Calculated properties

Calculations on Ti5Zn2Ga5 intermetallic in #12 with PBEsol yield a bulk modulus B of 123 GPa. Calculations on the (101) surface plane of Co3PdNi2 intermetallic in #123 (t_film = 4.9 Å) with PBEsol yield an E_surf of 2.5 J m-2. With PBEsol, we obtain for As substituting for Te (site 3 of 8) in MgCd7Te8 in Cm (1 in 24) a substitution energy E_sub of 1.4 eV. With PBEsol, we obtain for V4AlGa intermetallic in #65 a volume of 14 Å3/atom. Calculations on the zinc hafnium tin oxide Zn2HfSnO6 in #14 with r2SCAN yield a ΔEf of -2.3 eV/atom. Calculations on an Ag dopant on a Ge site (AgGe) in perovskite ZnGeO3 in #62 (substitution level 1/8) with GW (G0W0@r2SCAN) yield a calculated occupied-unoccupied gap of 1.568 eV. With BEEF-vdW, we obtain for a Ru dopant on a Co site (RuCo) (next to 4 B, 2 Co and 9 Ni) in iron cobalt nickel boride FeCo4Ni3B4 in #38 (substitution level 1/12) (remark: doubtful: it includes the strain energy of another functional's geometry) a substitution energy E_sub of 0.5 eV. Calculations on a neutral Sn vacancy (site 1 of 3) in HfSn3S8 in Pm (24-atom cell) with r2SCAN yield a calculated occupied-unoccupied gap of 0.000 eV.